| compound | case | method | remark | rms deviation of per-atom initial-state Ga 1s shifts from their mean [eV] | minimum initial-state Ga 1s binding energy shift relative to the mean [eV] | maximum initial-state Ga 1s CLS (site BE minus the atoms' mean BE) [eV] |
|---|---|---|---|---|---|---|
| amorphous indium gallium zinc oxide with an atomic ratio of In:Ga:Zn = 2:3:1 | 36 Ga atoms, quenched sample no. 4, free of defects | r²SCAN | not checked against measurements; a learned potential made the glass | 0.25 | -0.51 | 0.54 |